r²SCAN+rVV10 run on bare Cu(111), surface Cu atom (bonded to 9 Cu, and to S of the adsorbate; level with the adsorbate-free surface's top heavy atom) beside intact adsorbed SO2, coverage 1.14 per nm² finished: minimum bond distance r_min(Cu–Cu) = 2.43 angstrom, length of the longest copper–copper bond = 2.74 angstrom, length of the Cu-S bond to the adsorbed species = 2.25 angstrom
r²SCAN run on monoclinic HfO2 in P21/c, Ag on Hf's site, in its lowest form at each charge (remark: not checked against measurements) finished: relaxation volume in charge state -1 with the Fermi level at the valence band maximum = 3.3 Å^3, relaxation volume of the defect with charge -1, electron chemical potential at the CBM = 2.5 Å^3, slope of defect formation energy vs. (001) biaxial tensile strain, charge state -1, Fermi level at VBM = -139 meV/%, strain derivative of the defect formation energy under uniaxial tension along [100], charge state -1, Fermi level at the VBM = -25 meV/%
r²SCAN-D4//ωB97X-D3(BJ) run on the gas-phase dissociative ionization e⁻ + Rh(EtCp)(CO)2 → Rh(EtCp)(CO)⁺ + CO + 2 e⁻ (remark: not checked against measurements) finished: reaction threshold energy from thermochemistry at 0 K = 9.15 eV
r²SCAN run on amorphous InGaZnO4 quenched at 270 K/ps, O atom (bonded to 1 Ga and 2 Zn; 3.65 Å from the defect) at interstitial H (charge +1; as a hydroxyl; nearest metals Zn at 2.3 Å, In at 2.5 Å, Zn at 2.8 Å, In at 2.9 Å and Zn at 3.1 Å) (remark: not checked against measurements; a learned potential made the glass; without the cell's charged background, about 0.2 eV higher per unit of positive charge; with the core hole its sign may differ) finished: initial-state O 1s core-level binding energy shift relative to the O average in the defect-free film = -0.09 eV, initial-state contribution to the O 1s binding energy shift, referenced to the same atom with no defect present = 0.01 eV
PBE0-D3(BJ)//ωB97X-D3(BJ) run on the gas-phase dissociation CHFBr → CHF + Br (remark: not checked against measurements) finished: bond dissociation energy (BDE) at 0 K = 3.11 eV
RPBE//rev-vdW-DF2 run on formation of 2 O* from surface-bound O2 on the (0001) facet of Ru with C2H5 already adsorbed at an areal density of 2.9 nm⁻², periodic surface cell of 1.02 square nanometres (remark: an adsorbed state may be short-lived; it may split as it lands; the layer rearranges into a higher form than its reference, and a lower one may exist; the search may have missed a lower arrangement of the layer; no saddle, as the path falls straight to the products) finished: energy barrier of the proposed pathway from the adsorbed reactant = 0.26 eV
HSE run on beta-MoSi2 in P6222, interstitial Ru, with the pure elements as reservoirs (remark: an unsure finite-size correction; a lower state may be missing; a hybrid suits this metal reservoir poorly; not checked against measurements) finished: ΔH_f (E_F = E_VBM + E_g/2) = 4.10 eV, preferred defect charge q with the electron chemical potential at mid-gap = -2 e, defect formation energy of the -2 charge state for E_F at the valence band edge = 4.63 eV
r²SCAN+rVV10 run on otherwise clean Si(001)-2×1, reaction BH2* → BH* + H* (decomposition of an adsorbed fragment; the group's H moves to a surface Si atom that is three or more bonds from its site, and its B atom bonds to a surface Ge atom that is bonded to its site) at the two atoms of one dimer (Ge-BH2 and Ge-H), 2.36 nm² cell (remark: the surface rearranged as it relaxed) finished: ΔZPE‡ = -0.11 eV
r²SCAN ΔSCF on r²SCAN+rVV10 geometries run on Mo(110) (clean surface), C atom (in C6H14N; bonded to H, N and 2 C; one of 2 alike) of the adsorbed product of the step SiH3(NiPr2) → SiH3* + NiPr2*, θ = 0.89 nm⁻² (remark: its lab check passed, but had no case like this; the product may have lower forms) finished: binding energy E_b of the carbon 1s level with respect to the Fermi energy after calibration to one experimental line = 285.65 eV
LDA run on Ca/Zr co-doped zinc-blende AlN (16.7% Ca and 16.7% Zr, as fractions of cation sites), relaxed lattice parameters and positions (zero stress), one Al32Ca8Zr8N48 SQS, no configurational averaging (remark: not checked against measurements) finished: relative energy with respect to the wurtzite phase = 73.6 meV per formula unit
CCSD(T)//ωB97X-D3(BJ) run on the gas-phase dissociation Se(OH)(OEt) → Se(OH) + OEt (remark: not checked against measurements; a structure keeps a stray imaginary mode) finished: bond dissociation energy (BDE) at 0 K = 2.52 eV
transition-state theory on HSE06-D3(BJ)//r²SCAN+rVV10 run on hydroxyl-terminated α-Al2O3(0001), 15.3 bridging OH per nm², reaction O-H* + SiH2Cl2 → O-SiH2Cl* + HCl (first ligand exchange), 1.37 nm² simulation cell (remark: r2SCAN+rVV10 missed its lab check on barriers; the products lie above the transition state) finished: log10 of the gas-surface reaction rate in s⁻¹ per free site at a reactant gas pressure of 1 Torr and 300 °C = 4.4, log10 of the gas-surface reaction rate in s⁻¹ per free site at a reactant gas pressure of 1 Torr and 400 °C = 3.8, common logarithm of the rate constant in s⁻¹ for the adsorbed reactant to cross the barrier at 100 °C = 9.3, common logarithm of the rate constant in s⁻¹ for the adsorbed reactant to cross the barrier at 200 °C = 9.9, common logarithm of the rate constant in s⁻¹ for the adsorbed reactant to cross the barrier at 300 °C = 10.3, common logarithm of the rate constant in s⁻¹ for the adsorbed reactant to cross the barrier at 400 °C = 10.5
r²SCAN+rVV10 run on polar orthorhombic (Pca21) ZrO2 with Ge on 12.5% of the cation sites, with the dopants clustered on neighbouring sites, stress-free, Zr28Ge4O64 cell finished: mass per unit volume = 5.988 g/cm^3, effective frequency of the polar phonons = 288 1/cm
r²SCAN+rVV10 run on bare W(110) slab, inhibitor layer of diethyl disulfide (bound by Et2S2 → 2 C2H5S*), 1.48 nm² periodic slab model (remark: this method missed its lab check on layers' densities and losses) finished: reaction energy per newly adsorbed molecule as the surface density rises from 0 to 0.7 molecules/nm² = -5.58 eV, reaction energy per newly adsorbed molecule as the surface density rises from 0.7 to 1.3 molecules/nm² = -5.49 eV, reaction energy per newly adsorbed molecule as the surface density rises from 1.3 to 2 molecules/nm² = -5.22 eV, reaction energy per newly adsorbed molecule as the surface density rises from 2 to 2.7 molecules/nm² = -4.24 eV, reaction energy per newly adsorbed molecule as the surface density rises from 2.7 to 3.4 molecules/nm² = -2.74 eV
ωB97X-D3(BJ) run on gaseous NiF2⁺, quartet, cation of: nickel difluoride finished: zero-point energy = 0.119 eV
DD-PBE0 on HSE06 geometries run on alpha-quartz silicon(IV) oxide, boron–magnesium defect pair (B_Si–Mg_Si), charge 0, spin 1/2, about C1 symmetry, nucleus: Si with 4 O at 1.59 to 1.72 Å, 2.43 Å from the atom with the most spin (remark: the isotropic part lacks core polarization) finished: isotropic hyperfine interaction with the ²⁹Si nucleus = 12.6 MHz, axial component b of the ²⁹Si hyperfine tensor (A∥ = a + 2b) = -0.62 MHz